Computed values

Task: estimate the HSE result for the Y-La pair (Y_Hf–La_Hf) in hafnon (HfSiO4) (charge 0, spin 1, about C1 symmetry, nucleus: Y with 8 O at 2.19 to 2.60 Å, part of the defect, 5.77 Å from the atom with the most spin) (remark: the defect's images may have set the spin's place; the isotropic part lacks core polarization).
Answer: principal ⁸⁹Y hyperfine value (smallest in size) 2.36 MHz, principal ⁸⁹Y hyperfine value (middle in size) 4.86 MHz and principal ⁸⁹Y hyperfine value (largest in size) 5.58 MHz